Simulation summary

Q: What does r²SCAN give for Na4GeO4 in P-1?
A: The G is 31.8 GPa, the Young's modulus is 81.1 GPa, the ν is 0.28, the ρ is 3.14 g/cc, the K is 59.9 GPa and the universal elastic anisotropy index is 0.29.

Q: What does r²SCAN give for Ba2SrMg2In2 in R-3m?
A: The interband ε_2 at 0.5 eV is 36, the interband ε_2 at 0.75 eV is 29, the interband ε_2 at 1 eV is 36, the interband ε_2 at 1.25 eV is 34, the interband ε_2 at 1.5 eV is 26 and the interband ε_2 at 2 eV is 17.

Task: estimate the r²SCAN result for La5Rh2Ga in I4/mcm.
Answer: magnetic moment per atom 0.15 μB/atom

Q: What does r²SCAN give for Co2MoGa in Fm-3m?
A: The saturation magnetisation μ_0M_s is 0.69 T and the electron spin polarisation at ε_F is 97 %.

Task: estimate the r2SCAN+rVV10 result for CsAmTe4 in P4/nbm.
Answer: formation energy -1.01 eV per atom

Q: What does r²SCAN give for MnCo2 in Fd-3m?
A: The L* value is 80, the color coordinate a* is -1, the colour coordinate b* is 0.00 and the C*_ab is 1.

Task: estimate the r2SCAN+rVV10 result for BaAu2GeSe2S2 in C2.
Answer: Pugh's ductility index (B/G) 3.04, longitudinal wave speed c_L 2.80 km s⁻¹, shear sound velocity 1.34 km s⁻¹, mean sound velocity v_m 1.50 km s⁻¹, Debye temp. 151 K and minimum lattice thermal conductivity 0.35 W/mK

Q: What does r2SCAN+U give for Rb3NiO3 in C2/m?
A: The volume per atom is 19.7 Å3/atom.

Task: estimate the r²SCAN result for Na2Ag2CuCl6 in C2/m.
Answer: shortest Cu–Cl distance 2.26 Å, shortest Ag–Cl distance 2.63 Å and shortest Na–Cl distance 2.76 Å

Q: What does r2SCAN+rVV10 give for GeVSe3 in P21/m?
A: The V_zz(Ge) is 3.69 ×10²¹ V/m², the η of the EFG at Ge is 0.40, the absolute value of the nuclear quadrupole coupling constant of germanium is 17.5 MHz, the highest Ge NQR frequency is 2.88 MHz, the V_zz(V) is -4.42 ×10²¹ V/m² and the η of the EFG at V is 0.58.

Task: estimate the r2SCAN+rVV10 result for Rb2AgNbSe4 in Fddd.
Answer: bulk modulus B 20 GPa

Task: estimate the r2SCAN+U result for Ba3NiSb2O9 in P-3m1.
Answer: Bader volume averaged over Ba sites 21.1 Å3, Bader volume averaged over Ni sites 8.9 Å3, Bader volume averaged over Sb sites 8.9 Å3 and Bader volume averaged over O sites 12.7 Å3

Task: estimate the r2SCAN+rVV10 result for gamma-S.
Answer: 3p-projected electron count per S site in the occupied bands 4.1 and mean energy of the filled sulfur 3p states measured from the valence band edge -3.40 eV

Q: What does r²SCAN give for MgAuIn in P-62m?
A: The absolute value of the nuclear quadrupole coupling constant of indium is 185 MHz and the highest In NQR frequency is 30.7 MHz.

Q: What does r2SCAN+rVV10 give for TiNb2Te4Se2 in R3m?
A: The Bader volume averaged over Ti sites is 10.5 Å3, the Bader volume averaged over Nb sites is 15.7 Å3, the Bader volume averaged over Te sites is 32.5 Å3 and the Bader volume averaged over Se sites is 30.0 Å3.

Task: estimate the r²SCAN result for ScRh5 in Cmmm.
Answer: G 113 GPa, Young's modulus 290 GPa, ν 0.28, ρ 10.7 g/cc, K 224 GPa and universal elastic anisotropy index 0.36

Q: What does r2SCAN+rVV10 give for CsPu2Cl8 in P4/mmm?
A: The volume per atom is 32.3 Å3/atom.

Q: What does r2SCAN+rVV10 give for K3Ag2PbCl9 in P-3m1?
A: The 6p-projected electron count per Pb site in the occupied bands is 1.5, the 3p-projected electron count per Cl site in the occupied bands is 5.6 and the E_F-referenced center of mass of the occupied Cl 3p partial DOS is -2.68 eV.

Task: estimate the r2SCAN+rVV10 shifted to the HSE06 gap result for LiTl2AgTe2 in Ibam.
Answer: calculated optical absorption onset relative to E_g 0.69 eV, direct optical absorption onset E_onset at 10 μm⁻¹ 2.02 eV, optical absorption coefficient for vertical transitions at a wavelength of 589 nm 15 per μm and η_max of an ideal 0.5 μm thick solar cell (direct transitions only) 16.0 %

Task: estimate the r²SCAN result for Eu3ReO6(BO3) in P63.
Answer: saturation magnetisation μ_0M_s 1.24 T and electron spin polarisation at ε_F 100 %

Q: What does r²SCAN give for ZrPd5Au6 in Immm?
A: The interband ε_2 at 0.5 eV is 91, the interband ε_2 at 0.75 eV is 47, the interband ε_2 at 1 eV is 34, the interband ε_2 at 1.25 eV is 29, the interband ε_2 at 1.5 eV is 31 and the interband ε_2 at 2 eV is 21.

Q: What does r²SCAN give for Na2SrSnS4 in R3c?
A: The first-order pressure coefficient of the electronic gap is 20.5 meV/GPa, the calculated hydrostatic deformation potential of the gap (dE_g/dlnV) is -0.62 eV, the calculated direct-gap volume deformation potential a_V is -0.60 eV and the K is 30.2 GPa.

Q: What does r²SCAN give for ordered Mg0.5Zn4.5Ag in P6/mmm?
A: The λ at the reflectance dip is 660 nm and the minimum reflectance of the dip is 76 %.

Task: estimate the r²SCAN result for ScIn5 in Cmmm.
Answer: volume per atom 23.9 Å3/atom